Simulation summary

tetragonal ordered TlI0.2Br0.8 in I4/mmm, No. 139 by r2SCAN+rVV10 -> conduction-band effective mass 0.39 m0
rhombohedral NdSb5O12 in R-3m, No. 166 by r²SCAN -> conduction-band effective mass 1.40 m0